Relaxed structures from a DFT study of the gas-phase protolysis Al(CH3O)(CH3)Cl + CH3OH → Al(CH3O)2Cl + CH4

They can include metastable forms and fragments. Learned potentials proposed many of the starting structures.

The reactants' complex (1 Al, 3 C, 1 Cl, 10 H and 2 O atoms, singlet), relaxed in ωB97X-D3(BJ):
17
pbc="F F F"
Al -0.47 -0.235 0.685
C -2.243 -0.902 1.101
H -2.946 -0.091 1.357
H -2.214 -1.581 1.969
H -2.675 -1.467 0.257
C 2.06 -1.314 -0.04
H 2.339 -2.373 0.104
H 2.568 -0.961 -0.959
H 2.466 -0.736 0.811
O 0.669 -1.185 -0.159
Cl 0.434 1.078 2.137
C 0.321 1.61 -1.437
H 0.751 0.72 -1.91
H -0.019 2.325 -2.199
H 1.056 2.07 -0.762
O -0.824 1.143 -0.68
H -1.275 1.899 -0.277
